Computed values

When CrPS$_{3}$ (C2/m) is calculated with LDA, the average DOS within approximately ±0.2 eV of the Fermi level is 0.435 states/eV per atom, the DOS spin polarization near E$_{F}$ is 2.42 % and the highest spin magnetic moment among all atomic sites is 2.823 μB.